Simulation summary

r2SCAN+U+rVV10 gives the cesium molybdenum bromide CsMoBr₆ in C2/c, monoclinic a hull distance of 88 meV atom⁻¹ and a density ρ of 4.65 g/cm3.
r²SCAN predicts that the titanium zinc indium nitride Ti₄ZnInN₂ in P-6m2, hexagonal has a real part of the dielectric function at 633 nm of 3.5 and an Im(ε) at 633 nm of 18.
r2SCAN+rVV10 gives K₂PbCl₂F₂ in I4/mmm, tetragonal a hull distance of 91 meV atom⁻¹, a cohesion energy of 3.66 eV atom⁻¹, a density ρ of 3.62 g/cm3 and a formation energy E_f calculated with spin–orbit coupling (SOC) of -2.278 eV atom⁻¹.
r2SCAN+U shifted to the HSE06 gap predicts that BaCo₂(AsO₄)₂ in P-1, triclinic has an index of refraction at 48° to the a-axis for a wavelength of 589 nm of 1.83, an index of refraction at 589 nm along a principal axis tilted 21° from b of 1.84 and a refractive index (589 nm, 53° from c) of 1.86.
r²SCAN predicts that Hf6FeBi2 in P-62m has a hafnium 5d density of states at the Fermi energy per eV per hafnium atom of 0.64, an iron 3d density of states at the Fermi energy per eV per iron atom of 0.95, a bismuth 6s density of states at the Fermi energy per eV per bismuth atom of 0.004 and a bismuth 6p density of states at the Fermi energy per eV per bismuth atom of 0.051.
r2SCAN+rVV10 gives the cesium cadmium scandium selenide CsCdScSe₃ in P2₁/m, monoclinic a hole eff. mass (7° from [101]) of 0.61 m_e, an effective hole mass parallel to b of 1.1 m_e and a mh* along [10−1] of 3.5 m_e.
r2SCAN+rVV10 gives Li₃Sr₂YbBiSb₂ in Amm2, orthorhombic a hull distance of 27 meV atom⁻¹, a cohesion energy of 3.17 eV atom⁻¹, a density ρ of 5.60 g/cm3 and a formation energy E_f calculated with spin–orbit coupling (SOC) of -1.027 eV atom⁻¹.
r²SCAN gives the Zn-Sn compound Zn₂Sn in Cmcm, orthorhombic a real part of the dielectric function at 633 nm of -39 and an Im(ε) at 633 nm of 32.